DFT results

According to WC, an Au(In) center in hexagonal In1 Ni3 in P63/mmc (1 in 6) has a density of states within about 0.4 eV of the Fermi level of 1.233 states/eV per atom, a spin polarisation near the Fermi level of -28.09 %, a net spin moment of the cell of 4.269 μB and a largest spin moment on one atom of 0.263 μB.
At the HSE level, monoclinic C2 N2 Nb1 Ti3 in Pm shows a density of states within about 0.4 eV of the Fermi level of 0.281 states/eV per atom.
At the optB88-vdW level, hexagonal Al1 B8 Mg3 in P6/mmm shows a density of states within about 0.4 eV of the Fermi level of 0.185 states/eV per atom.
At the rev-vdW-DF2 level, trigonal P1 Ru1 Ti1 in P31m shows a density of states within about 0.4 eV of the Fermi level of 0.677 states/eV per atom.
At the r²SCAN level, a neutral V(Co) center in monoclinic Bi2 Co1 Ti4 in C2/c (28-atom cell) shows a density of states within about 0.4 eV of the Fermi level of 0.965 states/eV per atom.
According to vdW-DF3-opt2, a Sr(Hf) center (15-fold site) in trigonal Hf5 Si3 in P-31m (1 in 30) has a density of states within about 0.4 eV of the Fermi level of 0.507 states/eV per atom.
According to HSE, a neutral P vacancy (site 1 of 6) in In3Al5P6Sb2 in Cm (48-atom cell) has a density of states within about 0.4 eV of the Fermi level of 0.076 states/eV per atom.
According to HSE, an Au(Ir) center in trigonal Ag2 Al4 Cu1 Ir1 in P3m1 (1 in 4) has a density of states within about 0.4 eV of the Fermi level of 0.182 states/eV per atom.
At the r2SCAN+SOC level, a neutral V(Pd) center (next to 2 Pd and 10 Pt) in orthorhombic Pd3 Pt4 in Immm (35-atom cell) shows a density of states within about 0.4 eV of the Fermi level of 1.425 states/eV per atom.
According to r2SCAN+rVV10+SOC, a Pb(Hf) center in rhombohedral Ga1 Hf2 N1 in R-3m (1 in 14) has a density of states within about 0.4 eV of the Fermi level of 0.339 states/eV per atom.
According to OFR2, a Hf(Ni) center in rhombohedral LaNiO3 (12.5% Hf) has a density of states within about 0.4 eV of the Fermi level of 0.264 states/eV per atom.
According to TASK, a Sc(Co) center in tetragonal cobalt distannide in I4/mcm (1 in 8) has a density of states within about 0.4 eV of the Fermi level of 0.550 states/eV per atom.